Computed values

baddeleyite-type HfO₂, vacancy–S complex (V_Hf–S_O), charge -1, spin 1/2, on the O site with 3 Hf at a mean 2.08 Å, about C1 symmetry, nucleus: O with 2 Hf at 1.96 to 1.98 Å, 2.37 Å from the atom with the most spin by r²SCAN on HSE06 geometries (remark: this charge is never the stable one) → electric quadrupole interaction constant eQV_zz/h of O-17 -1.96 MHz, net spin within the atom's Voronoi cell 0.190 electrons
baddeleyite (ZrO₂), Nb–Ga complex (Nb_Zr–Ga_Zr), charge -1, spin 1/2, about C1 symmetry, nucleus: O with 1 Nb at 1.99 Å, 1 Zr at 2.03 Å and 1 Ga at 2.09 Å, 1.99 Å from the atom with the most spin by r²SCAN on HSE06 geometries → electric quadrupole interaction constant eQV_zz/h of O-17 0.99 MHz, net spin within the atom's Voronoi cell 0.020 electrons
θ-Al₂O₃, vacancy–Ga complex (V_O–Ga_Al), charge -1, spin 1/2, on the Al site with 4 O at a mean 1.77 Å and the O site with 3 Al at a mean 1.79 Å, about C1 symmetry, nucleus: O with 4 Al at 1.79 to 2.03 Å, 2.03 Å from the atom with the most spin by r²SCAN on HSE06 geometries → electric quadrupole interaction constant eQV_zz/h of O-17 -1.21 MHz, net spin within the atom's Voronoi cell 0.053 electrons